Simulation summary

compound  case  method  remark  result
a free-standing (110) film of 6 cation layers cut from tetragonal (P42/nmc) HfO2  indexed on a 3.6 × 3.6 × 5.2 Å cell, at -1.5% biaxial strain, bare  one-shot HSE06 on r2SCAN+rVV10 orbitals and geometries  not checked against measurements  ΔE_bulk of the parent crystal at the same strain vs. the strain-free m-phase (P21/c) 181.1 meV per cation
t-ZrO₂ (110) slab in vacuum (P42/nmc, 6 cation layers)  Miller indices referred to a 3.6 × 3.6 × 5.2 Å cell, under -1.5% biaxial strain, clean surfaces  one-shot HSE06 on r2SCAN+rVV10 orbitals and geometries  not checked against measurements  ΔE_bulk of the parent crystal at the same strain vs. the strain-free m-phase (P21/c) 113.0 meV per cation
slab model of the orthorhombic Pca21 Hf₀.₅Zr₀.₅O₂ (111) surface (free-standing, 5 cation layers)  c is the polar axis, cation planes alternate between Hf and Zr, in-plane strain -1.5% (biaxial), nothing adsorbed  PBEsol on r2SCAN+rVV10 geometries  not checked against measurements  ΔE_bulk of the parent crystal at the same strain vs. the strain-free m-phase (P21/c) 70.5 meV per cation; E_vac(P+ face) − E_vac(P− face) -1.96 eV